reduced-density amorphous InGaZnO4 (ρ = 5.24 g cm⁻³), Ga atom (bonded to 4 O at 1.85 to 1.94 Å), no defects, quench #2
functional: LAK on r²SCAN geometries
remark: such values missed their lab check; a learned potential made the glass
⁷¹Ga quadrupolar coupling constant C_Q: 17.6 MHz